[r²SCAN] MoRh (P21/m): mean bond length between the Mo site and its 12 nearest neighbours = 2.735 Å